amorphous InGaZnO4 of low density (4.75 g/cm³), Ga atom (bonded to 4 O; 3.83 Å from the defect) at interstitial H (charge +1; as a hydroxyl; nearest metals Ga at 2.4 Å, Ga at 2.6 Å, Zn at 2.7 Å, Zn at 2.9 Å and In at 3.2 Å) by HSE06 on r²SCAN geometries (remark: such values missed their lab check; a learned potential made the glass) → C_Q (e²qQ/h) of ⁷¹Ga 24.6 MHz